| Formula | Space group | Case | Theory | Remark | Conduction band minimum below the vacuum level [eV] |
|---|---|---|---|---|---|
| CsY2TlSe4 | P-6m2 | (11-20) surface, 10.3 Å film | HSE | - | 2.01 |
| Sb3AsS6 | - | neutral S vacancy (site 5 of 6) in a sheet, 40-atom cell | HSE | doubtful | 4.30 |
| Zr2Sn3S3Se7 | Cm, No. 8 | sheet, N = 2 layers | r²SCAN | doubtful | 6.01 |
| (110) magnesium boron nitride surface | P4/mmm, No. 123 | 6.5 Å thick | SCAN+rVV10 | - | 3.09 |
| (11-20) CdHg3S2Te2 surface | R3m, No. 160 | 8.7 Å thick | r²SCAN | - | 4.35 |
| (010) CaPb4S5 surface | Immm, No. 71 | 8.8 Å thick | r²SCAN | - | 3.09 |
| BaMgS2 | - | (001) film, approximately 9 Å thick, indexed in the ordered unit cell, with Pb on the outermost Ba sites | WC | - | 3.80 |
| (11-20) MgYAlGe2 surface | P3m1, No. 156 | 6.4 Å thick | r2SCAN+SOC | - | 4.23 |
| (001) NiBiSe surface | P213, No. 198 | 6.1 Å thick | r2SCAN+rVV10 | - | 4.47 |
| (11-20) corundum-type indium sulfide surface | - | 9.9 Å thick | r²SCAN | - | 5.48 |
| (11-20) SrVZnF6 surface | P312, No. 149 | 8.1 Å thick | r²SCAN | - | 2.54 |
| (110) ruthenium monoboride surface | I41md, No. 109 | 4.0 Å thick | r²SCAN | - | 4.93 |
| SrTcO3 | C2/m | (100) surface, 12.2 Å film | HISS | - | 2.53 |
| (100) Sr2SbBr surface | I41/amd, No. 141 | 9.7 Å thick | HSE | - | 2.11 |
| (001) cadmium diarsenide surface | P21/c, No. 14 | 4.1 Å thick | HSEsol | - | 4.45 |
| (110) SnSi2Ge3 surface | Cmc21, No. 36 | slab thickness 7.9 Å, H-passivated | LDA | - | 3.08 |
| (100) CuHgSI surface | Pna21, No. 33 | 10.6 Å thick | HSE | - | 3.73 |
| CdSn2S3 | Imm2, No. 44 | sheet, N = 2 layers | HSE | - | 3.54 |
| In5As2Sb3 | Cm | (010) surface, 6.7 Å film | HSE12 | - | 4.21 |
| copper indium sulfide | - | (010) film, approximately 8 Å thick, indexed in the ordered unit cell, with Se on the outermost S sites | GGA-PBEsol | - | 4.39 |
| IrPTe | Pca21 | (010) surface, 12.1 Å film | LDA | - | 4.61 |
| Hf2S3Se | Pm | sheet, 2 layers | r2SCAN+rVV10 | - | 5.10 |
| (110) Fr2Se surface | Fm-3m, No. 225 | 6.0 Å thick | GAM | - | 1.90 |
| ZrSe2Br2 | P-1 | sheet, 2 layers | HSEsol | - | 4.25 |